Calculated properties

formula  symmetry  case  functional  remark  result
Li₄Sr₃Ge₂N₆  C2/m  -  SevenNet-0 (machine-learned potential)  -  formation energy -0.64 eV/atom
Ga₃AlN₃P  R3m  +1% biaxial strain in the (0001) plane  PBEsol  -  energy relative to the unstrained cell 2.658 meV/atom; mean in-plane stress, positive in tension 3.284 GPa
Ag₂ZnPbSe₄  I-4  -  HISS+SOC  -  calculated band gap 0.46 eV
Na₂CdZn₃AlGaS₈  P1  -  optPBE-vdW  -  volume 22.7 Å³/atom
YBiOS₂  Ima2  -  SevenNet-0 (machine-learned potential)  -  highest zone-centre vibration of the computed cell 488.4 cm⁻¹
Mg₄CuGa  I422  -  PET-MAD-S 1.6 (machine-learned potential)  -  bulk modulus 53 GPa
ZrV4Hf  F-43m  on the lattice of ZrV4W  r2SCAN  -  lowest optical phonon at the zone centre (negative if imaginary) 99.94 cm⁻¹
Li3AsSe4  P-43m  -  PBEsol  without LO-TO splitting  highest zone-center phonon 374 cm-1
Y₆ZnGeN₈  P-42m  -  PBEsol  -  calculated band gap 0.38 eV
LaZnGaAl₂  Imm2  -  MS2  doubtful: it includes the strain energy of another functional's geometry  formation energy -0.48 eV/atom
NiAs-type ScTe  -  +2% biaxial strain in the (11-20) plane, other dimensions held  PBEsol  -  lowest optical phonon at the zone centre (negative if imaginary) 111.4 cm⁻¹
SrNiSiGe₂  Fmm2  -  HSE12s  -  density of states within about 0.4 eV of the Fermi level 0.274 states/eV per atom; energy of mixing from SrNiSi3 and SrNiGe3 in the I4mm structure 14.72 meV/atom